First-principles data

SCAN run on hexagonal close-packed lead finished: N(E) within ~0.2 eV of EF = 0.544 states/eV per atom, average Fermi velocity = 11.58 10⁵ m/s
DFT (r2SCAN) run on β-LiPb (Pm-3m), (110)-oriented surface, 12.4-Å-thick slab finished: N(E) within ~0.2 eV of EF = 0.294 states/eV per atom